Computed values

crystal & symmetry & case & method & lowest E_f (antisite pair) [eV] \\
\hline
LiZn2AlSe4 & I-42m & - & r²SCAN & 0.27 \\
Fe3Pd13 & No. 123 & elements: metals & r²SCAN & 0.00 \\